MgLa2TiO6 (space group C2/m), +2.4% uniaxial strain along [001], other dimensions held by HSE06+BSE (remark: doubtful) => E$_B$ of the lowest-lying direct exciton 0.776 eV, optical gap (lowest bright exciton) 4.315 eV, real part of the complex refractive index at 589 nm with excitonic effects 2.282
chalcopyrite zinc germanium arsenide (space group I$\bar{4}$2d), under biaxial strain of +1.2% in the (110) plane by evGW0@r²SCAN => computed band gap 1.1 eV [experimental value: unstrained ZnGeAs2 (chalcopyrite, I-42d): band gap 1.15 eV (at Γ)]
Pt$_3$C (space group R$\bar{3}$c) by r²SCAN+rVV10 => heat of formation 0.4 eV per atom
HfZrHgIn (space group I4/mmm), at 15 GPa by r2SCAN meta-GGA => DOS within ~0.2 eV of E$_F$ 0.643 states/eV per atom
Ti$_2$Li (space group I4/mmm), in the unit cell of Ti$_2$Ag by HISS => computed band gap 0.0 eV
Zr$_4$MoAl$_3$ (space group I4/mmm) by PET-OMat-S (machine-learned potential) (remark: without LO-TO splitting) => maximum zone-center phonon frequency (no LO-TO splitting) 317 cm-1
lithium scandate (space group I4$_1$/amd), in the unit cell of LiAlO$_2$ by B3PW91 => computed minimum direct band gap 5.662 eV
BaVO$_2$H (space group P4/mmm) by HSE06 hybrid DFT => wavenumber of the lowest-lying optical phonon at the Brillouin zone centre (negative if imaginary) 161.0 cm-1
In$_2$GaP$_3$ (space group I$\bar{4}$m2), at 1 GPa by r2SCAN meta-GGA => unit-cell parameter a 4.041 Å, unit cell dimension c 17.27 Å, volumetric mass density 4.619 g cm⁻³, mean NN distance 2.458 Å, shortest P nearest-neighbour distance 2.393 Å, longest P–X distance (X = first-shell neighbor) 2.530 Å
In$_4$AlP$_4$Sb (space group R3m) by r2SCAN meta-GGA => wavenumber of the lowest-lying optical phonon at the Brillouin zone centre (negative if imaginary) 37.65 cm-1
BaSb$_2$Al$_2$O$_7$ (space group R32) by r2SCAN meta-GGA => unit-cell parameter a 5.460 Å, unit cell dimension c 24.02 Å, volumetric mass density 4.392 g cm⁻³, mean NN distance 1.871 Å, shortest Al nearest-neighbour distance 1.716 Å, longest Al–X distance (X = first-shell neighbor) 1.767 Å
In$_6$PN$_4$Sb (space group P3m1) by r2SCAN meta-GGA => volumetric mass density 6.226 g cm⁻³, mean NN distance 2.279 Å, unit-cell parameter a 3.569 Å, unit cell dimension c 21.71 Å, average nearest-neighbor distance at the 4-coordinate N site 2.172 Å
TaNbGe (space group Fmmm) by vdW-DF-C09 (remark: doubtful: it includes the strain energy of another functional's geometry) => heat of formation -0.3 eV per atom
NbW$_3$ (space group Immm) by r²SCAN+SOC => DOS within ~0.2 eV of E$_F$ 0.365 states/eV per atom, mean Fermi velocity ⟨v$_F$⟩ 7.565 10⁵ m/s
Cd$_2$Zn$_3$Se$_3$Te$_2$ (space group R3m), under biaxial strain of -0.5% in the (11$\bar{2}$0) plane by r2SCAN meta-GGA => average volume per atom 27 Å3/atom
Cu$_2$MnZrS$_4$ (space group Fmm2) by SevenNet-0 (machine-learned potential) => average volume per atom 20 Å3/atom